| Crystal | Case | Theory | Shortest N-Cu distance [Å] | Bader charge of the N solute [e] | Expansion normal to the boundary, relative to the clean one [Å] |
|---|---|---|---|---|---|
| Σ = 13 (320)[001] symmetrical tilt grain boundary decorated with nitrogen in face-centred cubic Cu | interstitial impurity, 1.45 impurity atoms per nm² | r2SCAN meta-GGA | 1.96 | -1.22 | 0.05 |